Computed values

vanadium(II) chloride (C2/m), biaxial ε∥ = -1%, (001) plane / PBE+D3(BJ) / magnetic moment: 0.0 Bohr magnetons per atom
high quartz (silica), biaxial ε∥ = +3%, (10-10) plane / GLLB-SC (remark: doubtful) / mh* (harmonic average over directions): 2.507 m₀
δ-MoN (P63mc) / DFT-LDA / N(E) within ~0.4 eV of EF: 0.392 states/eV per atom
yttrium lutetium aluminum oxide YLuAl2O6 (P-3m1), (10-10) biaxial strain, ε∥ = +2%, ε⊥ = 0 / DFT (PBEsol) / mh* (harmonic average over directions): 1.235 m₀ / total energy per atom referenced to zero strain: 11.31 meV atom⁻¹ / average in-plane normal stress (+ tensile, − compressive): 7.971 GPa